Calculated properties

[r2SCAN] Hf4Ni3As8 in P-4m2: unscreened Drude plasma energy = 4.23 eV, minimum unscreened ħω_p over polarizations = 1.91 eV, lowest plasmon excitation energy = 19.71 eV, Q_LSP (−ε′/ε″) at 633 nm = 0.12, fraction of incident sunlight absorbed by an opaque specimen = 39 %, fraction of daylight transmitted by a 10-nm-thick film = 24 %
[r2SCAN+U] calcium ferrite in I41/amd: O-site Vzz = -4.31 ×10²¹ V/m², EFG asymmetry parameter η at the O site = 0.11, size of the O NMR quadrupolar coupling CQ = 2.67 MHz, max. NQR freq. (O) = 0.799 MHz
[r2SCAN+rVV10] C8H10F3N3O4 in P1: occupation n_2p per C atom = 2.3, band center ε_2p − E_VBM of occupied C states = -5.78 eV, occupation n_1s per H atom = 0.6, band center ε_1s − E_VBM of occupied H states = -6.82 eV, occupation n_2p per O atom = 4.7, band center ε_2p − E_VBM of occupied O states = -2.85 eV
[r2SCAN+U shifted to the HSE06 gap] CrVO3 in R-3: E_onset (direct absorption, α = 1/μm) = 2.78 eV, calculated absorption onset relative to the band gap = 0.03 eV, E_onset (direct absorption, α = 10/μm) = 2.82 eV, 589 nm absorption coefficient due to k-conserving transitions = 0.00 per μm, limiting efficiency of a 0.5-micrometre-thick solar cell based on the direct absorption spectrum = 7.1 %
[r2SCAN] La2SnF8 in C2/m, 119Sn Mössbauer spectrum: δ(Sn) relative to CaSnO3 or SnO2 = 4.72 mm/s, ΔEQ(Sn) = -0.51 mm/s, Sn-site Vzz = 6.01 ×10²¹ V/m², EFG asymmetry parameter η at the Sn site = 0.36
[r2SCAN] CoCuAs in P4/nmm: CIELAB lightness = 73, CIELAB a* = 2, CIELAB b* (+ yellow, − blue) = 2, CIE 1976 a,b chroma = 3
[r2SCAN] Ca2Rh4InGe3 in P-4m2: K0 = 122 GPa
[r2SCAN] NbRuRhAu in Pmmm: niobium site moment = -0.06 μB, ruthenium site moment = 0.22 μB, rhodium site moment = 0.18 μB, gold site moment = 0.04 μB
[r2SCAN] Y4Co7Si6 in Im-3m (remark: metallic, and in good metals electrons carry most of the heat): bulk modulus divided by modulus of rigidity = 1.39, compressional wave velocity = 6.27 km s⁻¹, sound velocity vT (shear mode) = 3.80 km s⁻¹, Debye sound velocity vD = 4.20 km s⁻¹, ΘD = 506 K, κph,min = 1.3 W m⁻¹ K⁻¹
[r2SCAN] Au8Si in I4/mmm: reflectivity at 450 nm = 51 %, reflectivity at 550 nm = 63 %, reflectivity at 633 nm = 77 %, reflectivity at 650 nm = 79 %
[r2SCAN] K3TaCl2F6 in P-3m1: splitting of the top two valence bands = 0.00 eV
[r2SCAN+U shifted to the HSE06 gap] Sr3Co2IrO9 in C2: long-wavelength index of refraction = 2.57, ion-clamped dielectric constant = 6.63, n at 589 nm = 3.07, Δn (long-wavelength limit) = 0.064, 589 nm birefringence = 0.225, E_onset (direct absorption, α = 1/μm) = 2.10 eV
[r2SCAN+U] Fe21O23 in P1: ∂Eg/∂p = -6.4 meV/GPa, calculated dE_g/d ln V = 1.03 eV, volume scaling exponent of the magnetic moment = 0.11, K = 161 GPa
[r2SCAN] Ba2PtGa in P21/m (remark: metallic, and in good metals electrons carry most of the heat): bulk modulus divided by modulus of rigidity = 6.45, compressional wave velocity = 2.38 km s⁻¹, sound velocity vT (shear mode) = 0.85 km s⁻¹, Debye sound velocity vD = 0.97 km s⁻¹, ΘD = 90 K, κph,min = 0.22 W m⁻¹ K⁻¹
[r2SCAN] Sc3P in Pnma: width of the hyperbolic region = 0.00 eV, interband ε2 averaged over 800–2500 nm = 32
[r2SCAN shifted to the HSE06 gap] BaPuV2O8 in C2/m: refractive index at 589 nm in a direction 13° from the a axis = 1.92, refractive index nb at 589 nm = 1.93, refractive index n for 589 nm light polarised at 15° to the c axis = 1.99
[r2SCAN] Ni8Si in I4/mmm: absorptive part of the interband relative permittivity at 0.5 eV = 83, absorptive part of the interband relative permittivity at 0.75 eV = 55, absorptive part of the interband relative permittivity at 1 eV = 40, absorptive part of the interband relative permittivity at 1.25 eV = 37, absorptive part of the interband relative permittivity at 1.5 eV = 30, absorptive part of the interband relative permittivity at 2 eV = 21
[r2SCAN] Nb5Mo3 in P4/mmm: occupation n_4d per Nb atom = 4.2, occupied Nb 4d band centre relative to EF = -1.92 eV, occupation n_4d per Mo atom = 5.3, occupied Mo 4d band centre relative to EF = -1.94 eV
[r2SCAN] SrCoIO6 in P312: O-site Vzz = 12.6 ×10²¹ V/m², EFG asymmetry parameter η at the O site = 0.83, size of the O NMR quadrupolar coupling CQ = 7.80 MHz, max. NQR freq. (O) = 2.12 MHz
[r2SCAN+rVV10] Cs2Mn3S4 in C222: valence-band effective DOS at 300 K = 5.4e+19 cm⁻³, energy separation to the next valence band of the same spin = 0.05 eV, separation of the valence-band edges of the two spin channels = 0.32 eV
[r2SCAN + spin-orbit coupling] Na2BaSi2O6 in P21: spin-splitting energy ΔE (VB) = 0.00 meV, conduction band spin-splitting energy = 0.00 meV
[r2SCAN] Ni5Ge in C2/m: elastic constant C44 = 110 GPa, elastic constant C55 = 70.1 GPa, elastic constant C66 = 118 GPa, elastic constant C15 = 40.8 GPa, elastic constant C25 = 1.9 GPa, elastic constant C35 = -37.9 GPa
[r2SCAN+rVV10] VTeSe in C2/m: ΔHf = -0.68 eV atom⁻¹
[r2SCAN] Y2Ni5C3 in P4/mbm: absorptive part of the interband relative permittivity at 3 eV = 9.9, absorptive part of the interband relative permittivity at 5 eV = 7.4